Simulation summary

Calculations on the (01-12) facet of AuCrS2 (R-3m) with r2SCAN+rVV10 yield a surface energy of 0.8 J/m². Calculations on Sr$_{15}$Cu$_{32}$ScO$_{31}$N (Pmm2) with B3LYP yield a formation energy of -1.6 eV per atom. With r2SCAN, we obtain for Bi2NiO4 (P4/ncc) a density of 8.80 g/cm³, an energy above competing phases of 15 meV/atom and a cohesive energy of 4.18 eV/atom. Calculations on orthorhombic BeSiN$_2$ (Pna2$_1$) with GW (G₀W₀@r2SCAN) yield a theoretical band gap of 7.4 eV.